First-principles data

According to r2SCAN, Mg2Hg4Se5S (space group P1) has a bulk modulus of 51 GPa.
At the PBEsol level, the W3Cr (110) surface (space group Fm-3m) (4.4 Å thick layer) (remark: doubtful) shows a density of states within about 0.2 eV of the Fermi level of 1.011 states/eV per atom.
According to r²SCAN+rVV10, a sheet of FeNiSe4 (space group C2/m) (1 layer) has a magnetic moment of 0.3 μB per atom.
According to HSE06, a neutral N vacancy in Ca2La4As3N2 (space group I4/mmm) (33-atom cell) has a density of states within about 0.4 eV of the Fermi level of 0.277 states/eV per atom.
At the SOGGA level, a neutral missing Ag atom (site 3 of 3) in La4Pd2Ag5 (space group P-1) (33-atom supercell, referenced to the pure elements) (remark: doubtful: it includes the strain energy of another functional's geometry) shows a formation energy of 0.6 eV.
According to HSE06, a vanadium substitutional on Pt in ZrPtSe2Te2 (space group P-3m1) (1-in-4 replacement) has a density of states within about 0.4 eV of the Fermi level of 0.170 states/eV per atom, a spin polarisation near the Fermi level of -1.75 %, a net spin moment of the cell of 1.115 μB and a largest spin moment on one atom of 1.735 μB.
According to r²SCAN+D3(BJ), a nanosheet of HfNbS2Te2 (space group P2/m) (1 layer thick) has a cleavage energy of 0.4 J/m².
At the r2SCAN level, Au substituting for Pd (site 3 of 3) in Pd5In6 (space group C2/m) (1 in 15) shows a lattice constant a of 8.022 Å, a lattice constant b of 13.59 Å, a lattice constant c of 4.580 Å, a mean distance from the doped site to its 14 nearest neighbours of 3.039 Å and a change in volume per atom of 0.684 %.
At the MS-B86bl level, Hf2Ge (space group I4/mcm) shows a density of states within about 0.2 eV of the Fermi level of 0.401 states/eV per atom.
According to WC, a Rh substitutional on Ru in WMoRu3Co3 (space group P-6m2) (1-in-9 replacement) (remark: doubtful: it includes the strain energy of another functional's geometry) has a substitution energy of -0.4 eV.
At the HSE06 level, AgSnCl3 (space group R-3) shows a computed band gap of 3.8 eV.
At the HSE03 level, AuAl8 (space group I4/mmm) shows a density of states within about 0.2 eV of the Fermi level of 0.290 states/eV per atom.
According to BEEF-vdW, Fe2GaSi (space group P4/mmm) has a density of states within about 0.4 eV of the Fermi level of 0.858 states/eV per atom and a largest spin moment on one atom of 0.001 μB.
At the r²SCAN+D3(BJ) level, a neutral missing Ti atom (site 3 of 3) in Ti3S5Te (space group P3m1) (supercell of 36 atoms) shows a density of states within about 0.4 eV of the Fermi level of 0.267 states/eV per atom.
According to r²SCAN+D3(BJ)+SOC, the Sc6IrAg5 (010) surface (space group Cmmm) (21.4 Å thick layer) has a density of states within about 0.2 eV of the Fermi level of 0.731 states/eV per atom.
According to SCAN, BeHg3S4 (space group P-43m) has an onset of strong absorption (10 per μm) of 2.269 eV, a reflectance at 589 nm of 27.13 %, a refractive index at 589 nm of 3.125, an extinction coefficient at 589 nm of 0.373, a refractive index at 193 nm of 2.256 and an extinction coefficient at 193 nm of 1.503.